Computed values

(CH₃)₃CNH₂(ads) → CH₃C(CH₂)(CH₃)NH₂(ads) + H(ads) on Ru(0001) at a NH precoverage of 7.9 nm⁻², periodic surface cell of 1.02 square nanometres by rev-vdW-DF2 (remark: this method missed its lab check on clean surfaces' barriers; the layer rearranges into a higher form than its reference, and a lower one may exist) => E_TS − E_IS, with the adsorbed reactant as initial state 0.79 eV
the reaction CHCNH* → CHCN* + H* on Al/Cu-terminated θ-CuAl2(101) by r2SCAN+rVV10//rev-vdW-DF2 (remark: the same calculation in rev-vdW-DF2 missed its lab check) => E_TS − E_IS, with the adsorbed reactant as initial state 1.26 eV